## anti-Ruddlesden–Popper Ca4Bi2O, substitutional carbon on the bismuth site
r2SCAN+rVV10 with HSE06 band edges results
transition level above valence band (0/-1): 0.01 eV
transition level below conduction band (0/-1): 1.42 eV

## KNbS2 (No. 194), substitutional bromine on the sulfur site
HSE06 hybrid DFT results
transition level above valence band (+1/0): 0.84 eV
transition level below conduction band (+1/0): 0.44 eV

## 4H-SiC (P63mc), B on Si's site
HSE06 hybrid DFT results
transition level above valence band (0/-1): 0.29 eV
transition level below conduction band (0/-1): 2.85 eV
measured: SiC (4H, P63mc): defect level above the valence band = 647 meV (for B, acceptor, photoluminescence), defect level above the valence band = 0.29 eV (single crystal, for B, acceptor, matched to 4.3 um infrared absorption peak)

## Ca3SiO (Pnma), N on Si's site
DD-RSH-CAM results
transition level above valence band (+1/0): 0.33 eV
transition level below conduction band (+1/0): 0.20 eV